DFT results

[DFT (r2SCAN)] beta-silicon nitride, (C(Si) + Al(Si)) complex, charge 0, C1 symmetry, local vibrational mode: the 3rd highest of 3, mostly of atoms other than the defect's C, in a phonon gap (remark: its lab check passed, but had no case like this; may lie within the host's longitudinal optical band): mode frequency (harmonic) = 760 cm-1, vibrational frequency in the harmonic approximation with the defect's C labelled as ¹³C rather than ¹²C = 759 cm-1
[scalar-relativistic Hartree-Fock] isolated neutral Pd–Ta atom pair, state: lowest found, energy reference: free atoms (remark: not checked against measurements): pair potential V(r) at r = 0.9 Å = 386.5 eV, pair potential V(r) at r = 1 Å = 232.8 eV
[DFT (r2SCAN)] vacancy-compensated Al-doped Pca2₁ Hf0.5Zr0.5O2, Al on 6.25% of cation sites and vacancies on 1.56% of O sites, cell and ions relaxed to zero stress, single Hf15Zr15Al2O63 SQS cell, single-domain state, 1 along the long axis, 3 along P measured from the fluorite phase (remark: not checked against measurements): elastic tensor component C44 = 72 GPa, elastic tensor component C55 = 56 GPa, elastic tensor component C66 = 96 GPa
[LAK on r²SCAN geometries] amorphous InGaZnO4 generated with a cooling rate of 3 K/ps, O atom (bonded to 1 In, 1 Ga and 1 Zn; 2.60 Å from the defect) at an O vacancy holding one H (charge -1; as H on metal; the missing O was bonded to 1 In, 1 Ga and 2 Zn; nearest metals Ga at 1.2 Å, Ga at 1.7 Å, Ga at 2.8 Å, Zn at 3.0 Å and In at 3.3 Å) (remark: such values missed their lab check; a learned potential made the glass; it may ionize in a larger cell; metals trap two of the electrons, and in HSE06 such forms are almost never as stable as charge +1; the sign means little, as η is near 1): C_Q (e²qQ/h) of ¹⁷O = -4.23 MHz
[transition-state theory on optB88-vdW//r²SCAN+rVV10] clean Cu(111) surface, reaction Ru(EtCp)2 → Ru(EtCp)* + EtCp* (Ru(EtCp)2 = bis(ethylcyclopentadienyl)ruthenium) at a full inhibitor layer of aniline (bound by aniline → C6H6N* + ½ H2; 5.4 per nm²), less one molecule per cell,, 1.48 nm² periodic slab, gas held at 10 Pa (remark: not checked against measurements; a surface atom is drawn up, over an unknown barrier; from a constrained structure, not a true saddle; the top may be a constrained point on the way into the layer; with estimated vibrations): base-10 logarithm of the unimolecular rate constant from the adsorbed state in s⁻¹ at 250 °C = -36.9
[DFT (r2SCAN)] amorphous In-Zn oxide (In:Zn = 1:5), Zn atom (bonded to 4 O; to 5 O without the defect; 2.54 Å from the defect) at an O vacancy (charge +2; the missing O was bonded to 4 Zn; nearest metals Zn at 1.9 Å, Zn at 2.0 Å, Zn at 2.1 Å, Zn at 2.5 Å and Zn at 2.9 Å) (remark: not checked against measurements; a learned potential made the glass; without the cell's charged background, about 0.2 eV higher per unit of positive charge; with the core hole its sign may differ): initial-state Zn 1s core-level shift (CLS) from the mean Zn binding energy in the defect-free film = 0.39 eV, Zn 1s binding energy shift in the initial-state approximation, relative to the same atom without the defect = 0.60 eV
[RPBE] single Ir adatom at a B-type step on Ir(111) with 50% Ag in the edge row, at every other site (remark: the same calculation in r2SCAN+rVV10 missed its lab check on barriers; the adatom is metastable, as it's lower once it enters or rearranges the surface; the added element's arrangement is assumed): activation energy for adatom hopping on the upper terrace = 0.467 eV, migration barrier along the step bottom, by hopping = 0.511 eV, step-descent barrier by hopping, from the upper step edge = 1.490 eV, Schwoebel barrier for hopping over the step edge (descent saddle less terrace saddle) = 0.681 eV, Ea for step descent by exchange (initial state at the upper step edge) = 0.552 eV, ESB for descent by exchange (descent transition state relative to terrace transition state) = -0.258 eV
[DFT (r2SCAN)] aluminum nitride, Li(i) defect, in the q = +1 charge state: d_Li–N (3 nearest N) = 1.93 Å, Li–N bond-stretching stiffness for each of the 3 N atoms closest to Li = 2.8 eV/Å², d_Li–Al (3 nearest Al) = 2.23 Å, Li–Al bond-stretching stiffness for each of the 3 Al atoms closest to Li = 5.5 eV/Å², Li–Al distance (4th to 6th nearest Al atoms) = 2.36 Å, Li–Al stretching force constant for the 4th to 6th nearest Al atoms = 4.0 eV/Å²
[ωB97M-V//ωB97X-D3(BJ)] dissociation of CaO⁻ into Ca and O⁻ in the gas phase (remark: not checked against measurements): energy change on dissociation at 0 K = 3.20 eV
[DFT (r2SCAN)] indium arsenide (space group F-43m, No. 216), Sc_In at the (110) APB, translated along the interface relative to the ideal geometry, total charge 0: Bader charge on Sc at the site closest to the fault plane = 1.61 e, nearest-neighbour distance of Sc at the site closest to the fault plane = 2.603 Å, QTAIM charge of Sc at a site remote from the fault = 1.69 e, Sc nearest-neighbour distance far from the fault plane = 2.634 Å, defect relaxation volume away from the fault, in the bulk-like region = -0.2 Å^3
[r²SCAN+rVV10] antipolar orthorhombic (Pbca) Hf0.5Zr0.5O2 with La on 6.25% of the cation sites and compensating vacancies on 1.56% of the O sites, stress-free, one quasi-random Hf15Zr15La2O63 cell (remark: not checked against measurements): calculated band-gap energy (counting any defect levels) = 4.06 eV
[ωB97M-V//ωB97X-D3(BJ)] gas-phase dissociative electron attachment e⁻ + W(OMe)2 → W(OMe)⁻ + OCH3 (remark: not checked against measurements; a ground state's spin is unsure): thermochemical reaction threshold ΔE(0 K) = 4.42 eV
[vdW-DF2] OH adsorbed on bare Ti(0001), coverage 0.84 per nm², intact (remark: at best metastable, as a reacted form is lower in r2SCAN+rVV10): d_min(O_ads-Ti_surf) = 2.15 Å
[harmonic transition-state theory on optB88-vdW//rev-vdW-DF2] surface reaction cyclo[C(CH3)(SiCl3)CHCHCHCH](ads) → MeCp(ads) + SiCl3(ads) on PtSi(011) with Si termination (b < a < c setting) (remark: the same calculation in rev-vdW-DF2 missed its lab check on barriers; further bonds break past the saddle): log10 of the rate constant of the forward reaction in s⁻¹ at 200 °C = -5.6, log10 of the rate constant of the forward reaction in s⁻¹ at 300 °C = -2.1, log10 of the rate constant of the forward reaction in s⁻¹ at 400 °C = 0.4, log10(k_rev/s⁻¹) at 300 °C, per site at unit coverages = -8.7, common logarithm of the reaction probability per molecule striking the surface from the gas at 300 °C = -5.9
[optB88-vdW//rev-vdW-DF2] the reaction WOF4* + Zn* → WOF3* + ZnF* on W(110) (remark: the same calculation in rev-vdW-DF2 missed its lab check; only an estimate, as no saddle converged; the top lies below the separated reactants or products): activation energy relative to the separately adsorbed reactants = -0.21 eV
[DFT-PBEsol] Pca2₁ HfO2 with 12.5% Nb on cation sites and 6.25% N on anion sites, cell and ions relaxed to zero stress, single Hf28Nb4O60N4 SQS cell, single-domain state, 1 along the long axis, 3 along P measured from the fluorite phase (remark: not checked against measurements): elastic tensor component C44 = 88 GPa, elastic tensor component C55 = 90 GPa, elastic tensor component C66 = 131 GPa
[RPBE//r²SCAN+rVV10] otherwise H-saturated Si(001)(2×1) containing rebonded SB steps, reaction GeCl2(g) → GeCl2* (addition to dangling bonds; the Ge atom bridges the two sites) at the two atoms of the upper terrace's last dimer (bare Si and bare Si), surface supercell of 4.73 nm² (remark: not checked against measurements; one of the step's bonds has already formed): precursor-state adsorption energy before reaction (negative = bound) = -0.57 eV
[hybrid DFT (HSE06)] 4H-silicon carbide (space group P63mc, No. 186), (O(C) + B(C)) complex, charge-state-specific ground-state geometry (remark: not checked against measurements): P_min (q = -1, EF at VBM), lowest principal value of the elastic dipole tensor Pij (P > 0 for expansion) = -5.2 eV, intermediate principal double-force moment of the defect (elastic dipole, positive = expansive), charge -1, Fermi level at the top of the valence band = 12.2 eV, P_max(q = -1, EF = E_VBM), largest eigenvalue of the elastic dipole tensor (positive = expansion) = 26.0 eV
[RPBE + dilute-defect thermodynamics] pentatitanium trisilicide (space group P63/mcm, No. 193), V(Ti) defect, Ti sublattice, 6g sites (remark: not checked against measurements): low-temperature effective formation energy at exact stoichiometry = 3.24 eV
[PBEsol ΔSCF on r²SCAN+rVV10 geometries] hydroxylated MgO(111), with 13.1 bridging OH per nm², Ti atom (bonded to 4 Cl, and to O of the surface) of intact adsorbed TiCl4, coverage 1.09 per nm² (remark: its lab check passed, but had no case like this; its calibration, in a metal, may not carry over; a bond of the surface opens; less sure, as electrons probably drifted into a level that the hole pulls down; less sure for a transition metal in a compound): Ti 2p3/2 XPS peak position on a binding-energy scale zeroed at the adsorbate-free surface's vacuum level and calibrated with one measured line = 460.02 eV
[transition-state theory on ωB97M-V//PBE0-D3(BJ)] the gas-phase reaction Al(iPr)3 + HF → Al(iPr)2F + C3H8 (remark: not checked against measurements; the reactants first form a complex; the barrier from the reactants' complex may be much higher): log10 of the reaction frequency per molecule (s⁻¹) in 100 Pa of co-reactant at 200 °C = 5.0, log10 of the reaction frequency per molecule (s⁻¹) in 100 Pa of co-reactant at 300 °C = 4.5, log10 of the reaction frequency per molecule (s⁻¹) in 100 Pa of co-reactant at 400 °C = 4.2
[scalar-relativistic CCSD(T)] an isolated pair of neutral Mn and Ga atoms, lowest electronic state found, relative to the separate atoms (remark: not checked against measurements): pair potential V(r) at r = 0.25 Å = 8258.6 eV, pair potential V(r) at r = 0.3 Å = 5355.8 eV, pair potential V(r) at r = 0.35 Å = 3675.9 eV, pair potential V(r) at r = 0.4 Å = 2551.3 eV, pair potential V(r) at r = 0.45 Å = 1753.8 eV, pair potential V(r) at r = 0.5 Å = 1235.5 eV
[ωB97X-D3(BJ)] product complex of the gas-phase ligand exchange Al(CH3CH(CH3)O)(CH3)2 + SiH2Cl2 → Al(CH3)2Cl + SiH2ClOCH(CH3)2, singlet state: ΔS(298 K, 1 bar) relative to separated reactants = -204.4 J/(mol K), Hirshfeld fragment charge (first reactant) = 0.07 e
[r²SCAN on r²SCAN+rVV10 geometries] bare Mo(110), surface Mo atom (bonded to 10 Mo, and to N of the adsorbate; 0.1 Å above the adsorbate-free surface's top heavy atom; one of 3 alike) beside the adsorbed product of the step NMe2* → NMe* + CH3* (earlier: NMe2 is adsorbed alone), coverage 0.89 per nm² (remark: the product may have lower forms): Mo Bader charge (ground state) = 0.28 e, Bader charge on Mo in the core-hole state, including the charge of the hole = -0.17 e, difference between the highest and lowest initial-state Mo 3d5/2 shifts of like atoms = 0.15 eV
[DFT (r2SCAN)] amorphous In-Zn oxide (In:Zn = 5:1), O atom (bonded to 2 In and 2 Zn; 3.28 Å from the defect) at an O vacancy holding two H (charge +2; as one H on metal and a hydroxyl; the missing O was bonded to 4 In and 1 Zn; nearest metals Zn at 2.0 Å, In at 2.3 Å, In at 2.6 Å, In at 2.7 Å and In at 2.8 Å) (remark: not checked against measurements; a learned potential made the glass; without the cell's charged background, about 0.2 eV higher per unit of positive charge; with the core hole its sign may differ): initial-state O 1s core-level shift (CLS) from the mean O binding energy in the defect-free film = 0.14 eV, O 1s binding energy shift in the initial-state approximation, relative to the same atom without the defect = 0.21 eV
[LAK on r²SCAN geometries] Ga2O3 in the amorphous state, Ga atom (neighbours O at 1.84, 1.86 and 1.89 Å; H at 1.81 Å; nearest metal Ga at 2.73 Å; 1.75 Å from the defect) at an O vacancy holding one H (charge 0; as H on metal; the missing O was bonded to 3 Ga; nearest metals Ga at 1.7 Å, Ga at 1.8 Å, Ga at 1.9 Å, Ga at 3.3 Å and Ga at 3.3 Å) (remark: a learned potential made the glass; this form is never the stable one in HSE06): s-projected atomic spin population (PAW sphere) = 0.015 electrons, spin-up minus spin-down p occupancy of the atom's PAW sphere = 0.020 electrons, d-orbital spin population in the atom's PAW sphere = 0.013 electrons
[r²SCAN+rVV10] amorphous SiO2 with 4.1 OH per nm², phenylphosphonic acid adsorbed, 1.45 nm² cell (remark: one patch of a glass that a learned potential made; the slab has a lower form): minimum O(molecule)–H(surface) distance = 1.65 Å, minimum H(molecule)–O(surface) distance = 1.83 Å, adsorbate net charge from Bader analysis = 0.06 e
[DFT (LDA)] rutile TiO2, (001) film clamped to the lattice of MoO2, space group I-4 (remark: not checked against measurements): strain energy referenced to the fully relaxed, stress-free cell = 180.1 meV per formula unit, in-plane stress (σxx + σyy)/2 (tensile positive) = 12.0 GPa, biaxial misfit strain (+ tensile, − compressive) = 5.77 %
[HSE06-D3//r²SCAN+rVV10] C2H4 adsorbed at the bare (-111) face of monoclinic HfO2, molecular adsorption, coverage 0.76 nm⁻²: E_ads (negative for stable adsorption) = -0.68 eV
[LC-ωPBE-D3(BJ)/SMD//B3LYP-D4 with no outer waters and a literature proton hydration energy] aqueous half-reaction [Cu(C3H6NO3)(H2O)4]⁺ + e⁻ ⇌ [Cu(C3H6NO3)(H2O)2] + 2 H2O, ligand, in any protonation state: L-serinate (remark: the same calculation in ωB97M-V/SMD missed its lab check; the method's mean absolute error on like measurements is 0.44 V; a structure keeps a stray imaginary mode): E°_red (vs. SHE) = 0.24 V
[rev-vdW-DF2 on r²SCAN+rVV10 geometries] ZrSiO4 in the amorphous state, one He atom, min.-energy site, 1 cell, d(center–nearest atom) = 2.56 Å in pristine glass, min. contact d(He···O) = 2.63 Å (remark: not checked against measurements; a learned potential made the glass): ΔE_sol (free gas → dissolved state, negative if exothermic) = 0.02 eV
[RPBE//rev-vdW-DF2] the reaction Ru(acac)(CO)* → Ru(CO)* + acac* on Ru/Si-terminated CsCl-type RuSi(110), acac: acetylacetonate (remark: this method puts whole depositions too far uphill): surface reaction energy ΔE, each adsorbate in its own cell = 0.79 eV